When one Na adatom on unsupported monolayer 1H-MoS2 with both S sites of one vertical column occupied by O is calculated with HSE06+rVV10 on r2SCAN+rVV10 geometries (remark: the same calculation in r2SCAN+rVV10 missed its lab check), the binding strength at the deepest site, measured from the isolated atom (positive if bound) is 1.90 eV, the ETS − E_free atom for penetration through the sheet is 4.92 eV, the energy change from an adatom on the pristine sheet to the most stable site is -0.44 eV and the energy change from an adatom on the pristine sheet to the transition state for crossing the sheet is 6.38 eV. We ran HSE06+rVV10 on r2SCAN+rVV10 geometries on one Al adatom on free-standing monolayer 1H-MoS2 with two S vacancies, one per face at the closest possible separation, under 4% biaxial tensile strain (remark: the same calculation in r2SCAN+rVV10 missed its lab check) and found that its binding strength at the deepest site, measured from the isolated atom (positive if bound) is 4.19 eV, its ETS − E_free atom for penetration through the sheet is -3.14 eV, its energy change from an adatom on the pristine sheet to the most stable site is -1.81 eV and its energy change from an adatom on the pristine sheet to the transition state for crossing the sheet is -0.77 eV. We ran RPBE on r2SCAN+rVV10 geometries on one gold atom on free-standing graphene with a six-atom hole (one ring) whose 6 rim atoms are replaced by nitrogen (remark: the same calculation in r2SCAN+rVV10 missed its lab check) and found that its binding strength at the deepest site, measured from the isolated atom (positive if bound) is 1.52 eV and its energy change from an adatom on the pristine sheet to the most stable site is -1.73 eV. When the Zn-C pair (Zn on Cu's site and interstitial C) in Cu (space group Fm-3m) (108-site supercell, 4.02 Å apart, sharing 1 host neighbour, C beside 6 Cu) is calculated with PBEsol on rescaled r2SCAN geometries (remark: not checked against measurements), the Eb (positive if bound) is 0.006 eV. When one Pt atom on free-standing monolayer 1H-MoTe2 with one Te vacancy in the upper face is calculated with HSE06+rVV10 on r2SCAN+rVV10 geometries (remark: the same calculation in r2SCAN+rVV10 missed its lab check), the binding strength at the deepest site, measured from the isolated atom (positive if bound) is 6.12 eV, the ETS − E_free atom for penetration through the sheet is -2.75 eV, the energy change from an adatom on the pristine sheet to the most stable site is -2.62 eV and the energy change from an adatom on the pristine sheet to the transition state for crossing the sheet is 0.75 eV. We ran HSE06+rVV10 on r2SCAN+rVV10 geometries on one Ag atom on free-standing monolayer 1H-MoSe2 with O in place of one Se of the upper face (remark: the same calculation in r2SCAN+rVV10 missed its lab check) and found that its binding strength at the deepest site, measured from the isolated atom (positive if bound) is 0.80 eV, its ETS − E_free atom for penetration through the sheet is 2.77 eV, its energy change from an adatom on the pristine sheet to the most stable site is -0.07 eV and its energy change from an adatom on the pristine sheet to the transition state for crossing the sheet is 3.50 eV. When the Al-Al pair (Al on Ru's site) in Ru (space group P63/mmc) (96-site supercell, 2.79 Å apart, on lattice sites 2.71 Å apart, sharing 4 host neighbours) is calculated with PBEsol on rescaled r2SCAN geometries (remark: the same calculation in r2SCAN missed its lab check on indium's pairs in Cu and Ag; the interaction reaches far, so further shells and periodic images may matter; may not be converged with the k-mesh), the Eb (positive if bound) is -0.030 eV. We ran rev-vdW-DF2 on r2SCAN+rVV10 geometries on one V atom on free-standing monolayer h-BN with a six-atom hole (one ring) (remark: the same calculation in r2SCAN+rVV10 missed its lab check) and found that its binding strength at the deepest site, measured from the isolated atom (positive if bound) is 6.00 eV and its energy change from an adatom on the pristine sheet to the most stable site is -5.23 eV.